Computed values

| Crystal | Case | Method | Remark | log10 of the pre-exponential for desorption of the adsorbed molecule without reaction, in s⁻¹, at 250 °C | 150 °C rate constant for desorption as the intact molecule, as log10(k/s⁻¹) | 250 °C rate constant for desorption as the intact molecule, as log10(k/s⁻¹) | 350 °C rate constant for desorption as the intact molecule, as log10(k/s⁻¹) | 450 °C rate constant for desorption as the intact molecule, as log10(k/s⁻¹) |
|---|---|---|---|---|---|---|---|---|
| a-SiO2 surface (4.1 OH·nm⁻²) after conversion of Mo(CO)6 to Mo(CO)5* with CO evolution | H2 adsorbed, lateral cell area: 1.45 nm² | transition-state theory on r2SCAN+rVV10 | not checked against measurements; one patch of a glass that a learned potential made; the slab has a lower form | 11.3 | 11.5 | 11.5 | 11.5 | 11.4 |